DFT results

Compound; Space group; Case; Method; Remark; Result
AlEt3 adsorbed on bare Co(0001); -; coverage 1.19 per nm², reacted: split into AlC4H10 (on Co) and C2H5 (on Co), 1 Al-C bond opened; r2SCAN+rVV10; "this method missed its lab check; counts from the monomer, though the vapour can be largely dimers; other products may be lower"; E_ads for reactive adsorption from the gas phase (negative if exothermic) -2.30 eV
otherwise H-covered Si(001)-2×1, with one Sn atom just under the site; -; reaction Ge2H6(g) → GeH3* + GeH3* (dissociative adsorption) at the two atoms of one dimer (bare Si and bare Si), 2.36 nm² cell; r2SCAN+rVV10; -; "d(Ge–Si) in the product (shorter of the two new bonds) 2.37 Å; longer of the two new Ge-Si bond distances in the product 2.37 Å"
Al3Sc; Pm-3m; Ar trapped at a vacancy of Al, Ar next to 4 Sc and 8 Al; r²SCAN; -; "q_Bader(Ar) -0.30 e; volume of the Ar atom's Bader basin 18.2 Å3"
WC; P-6m2; free-standing [2-1-10] NW (diameter 1.54 nm), W26C26 per period, 52 atoms in total; RPBE on rescaled r2SCAN geometries; not checked against measurements; "E − E_bulk per atom at 0 K 0.653 eV/atom; energy relative to bulk, normalised to the nominal surface area (T = 0 K) 3.80 J m⁻²"
CH2OH* → CHOH* + H* step on the Si-terminated PtSi(011) slab (axes b < a < c); -; -; harmonic transition-state theory on r2SCAN+rVV10//rev-vdW-DF2; "the same calculation in rev-vdW-DF2 missed its lab check on barriers; the barrier may be too low, as DFT didn't follow the whole path"; "log10(k1/s⁻¹), forward step, T = 200 °C -0.4; log10(k1/s⁻¹), forward step, T = 300 °C 1.9; log10(k1/s⁻¹), forward step, T = 400 °C 3.5; log₁₀(k_−1/s⁻¹), reverse step, per site with θ = 1 for each reacting adsorbate, T = 300 °C 4.0"
Sn-alloyed polar Pca2₁ ZrO2 with Sn on 12.5% of cation sites; -; no applied stress, random alloy modelled by one Zr28Sn4O64 SQS, single-domain, axis convention: 1 the longest axis, 3 parallel to P on the fluorite-referenced branch; r²SCAN; not checked against measurements; "stiffness tensor element c11 225 GPa; stiffness tensor element c22 362 GPa; stiffness tensor element c33 351 GPa; stiffness tensor element c23 106 GPa; stiffness tensor element c13 39 GPa; stiffness tensor element c12 82 GPa"
Cu3Au-type ScIr3; -; -; r²SCAN; not checked against measurements; "dimensionless electron–phonon coupling λel-ph 0.894; λtr 0.900; logarithmic average phonon frequency ω_log 13.9 meV"
gaseous SnMe3(vinyl); -; -; PBE0-D3(BJ); -; "closest Sn-C separation between the central atom and its ligands 2.136 Å; longest Sn-C bond length, centre to ligand 2.148 Å; partial charge on the central Sn from IAO population analysis 1.18 e; Q_Bader of the central Sn 1.62 e"
gas-phase fragmentation of the MgFCl⁻ anion to MgCl⁻ and atomic fluorine; -; -; ωB97M-V//ωB97X-D3(BJ); not checked against measurements; E_diss at 0 K 5.16 eV
an O vacancy with added H near the interface of amorphous HfO2 on amorphous InGaZnO4; -; 1.1 Å into the amorphous HfO2 from interface 1; r²SCAN; "one site in one model; includes a wider rearrangement of the stack; not checked against measurements"; binding energy with respect to atomic H (positive = exothermic binding), q = +1 → +1 4.20 eV
gas-phase dissociative electron attachment e⁻ + SnMe4 → SnMe3 + CH3⁻; -; -; PBE0-D3(BJ)//ωB97X-D3(BJ); not checked against measurements; minimum energy thermochemically required for the reaction at 0 K 2.97 eV
the gas-phase dissociative ionization e⁻ + PbOCl → PbO + Cl⁺ + 2 e⁻; -; -; r2SCAN-D4//ωB97X-D3(BJ); not checked against measurements; minimum energy thermochemically required for the reaction at 0 K 15.13 eV